Calculated properties

crystal; system; theory; remark; result
bare (100) face of TiN; "reaction MoCl5 → MoCl4* + Cl* at a full inhibitor layer of butyltrihydroxysilane (bound by Si(nBu)(OH)3 → SiC4H11O3* + ½ H2; 5.6 per nm²), less one molecule per cell,, 1.78 nm² supercell"; r2SCAN+rVV10; "not checked against measurements; a product has no bond to the surface, and might desorb"; reaction energy (from the separated reactants to the adsorbed products) -2.43 eV
clean 2×1-reconstructed Si(001) with two top layers of Ge; neutral Ge atom on Si's site, 2.36 nm² surface cell; r2SCAN+rVV10; -; "mean length of the Ge atom's bonds to the host (in the third atomic layer (between the dimer rows)) 2.42 Å; mean length of the Ge atom's bonds to the host (in the third atomic layer (under a dimer row)) 2.44 Å; mean length of the Ge atom's bonds to the host (in the fourth atomic layer (between the dimer rows)) 2.40 Å; mean length of the Ge atom's bonds to the host (in the fourth atomic layer (under a dimer row)) 2.38 Å; mean length of the Ge atom's bonds to the host (in the sixth atomic layer) 2.39 Å; mean length of the Ge atom's bonds to the host (in the ninth atomic layer) 2.39 Å"
a-In2O3; "O atom (bonded to 4 In; 3.82 Å from the defect) at an O vacancy (charge 0; the missing O was bonded to 3 In; nearest metals In at 1.9 Å, In at 2.4 Å, In at 3.1 Å, In at 3.7 Å and In at 3.8 Å)"; LAK on r2SCAN geometries; "such values missed their lab check; a learned potential made the glass; the structure isn't a minimum in HSE06; it may ionize in a larger cell; includes a lasting rearrangement of the glass; the sign means little, as η is near 1"; quadrupole coupling C_Q of ¹⁷O 2.59 MHz
intermediate in the gas-phase ligand metathesis HfF4 + AlI3 → HfF3I + AlFI2; S = 0, old bonds retained and new bonds formed, not on the reaction path; ωB97X-D3(BJ); -; "entropy at 298 K and 1 bar relative to the separated reactants -168.1 J/(mol K); Hf-I distance (additional bond between the two reactants) 3.04 Å; Hf-I Mayer bond order (additional bond between the two reactants) 0.42; total Hirshfeld charge on the first reactant's atoms -0.25 e"